Computed values

1T'-WTe2 (P21/m, no. 11), two-dimensional (2D) nanosheet, 2-layer / r2SCAN+rVV10 / cleavage energy Ecl 0.4 J/m2
pyrite-type PbO2 (Pa-3), Mg substituting for Pb, 25% Mg / DFT-LDA / total magnetic moment per cell 2 Bohr magnetons / highest spin moment of any atom 0.203 Bohr magnetons